First-principles data

With DFT-LDA, we obtain for Sn2Cu3Ni2Co (space group No. 6) (+3% [100] uniaxial strain) a density of states N(E) averaged over approximately EF ± 0.2 eV of 0.598 states/eV per atom, a total energy per atom referenced to zero strain of 3.875 meV per atom and a σ_uniaxial (tensile > 0) of 3.209 GPa.

With GGA-PBE, we obtain for ReSnS4 (space group No. 74) a formation enthalpy of -0.31 eV per atom.

With GGA-PBE, we obtain for GaIn2BiSe6 (space group No. 146) (strained +1.8% in shear between [11-20] and [0001]) (remark: doubtful: the k-points may have missed a band edge, or a crossing of bands) a reciprocal of the direction-averaged inverse hole effective mass of 0.565 m0.

With HSE06 hybrid DFT, we obtain for Cd3STe2 (space group No. 119) (under biaxial strain of +1% in the (100) plane) a calculated band gap of 1.26 eV.

Calculations on InAuSe2 (space group No. 156) with MACE-MPA-0 (machine-learned potential) yield a C44 of 0.66 GPa.

Calculations on Ga6CuPt (space group No. 187) with PET-OMat-S (machine-learned potential) yield a formation enthalpy of -0.12 eV per atom.

Calculations on W5Mo2N7 (space group P-6m2) (+1% uniaxial strain along [0001]) with GGA-PBEsol yield a density of states N(E) averaged over approximately EF ± 0.4 eV of 0.525 states/eV per atom, a total energy per atom referenced to zero strain of 1.742 meV per atom and a σ_uniaxial (tensile > 0) of 5.492 GPa.

With MACE-MPA-0 (machine-learned potential), we obtain for Ag3Nb (space group No. 221) (remark: without LO-TO splitting) a top zone-centre optical mode of 146 1/cm.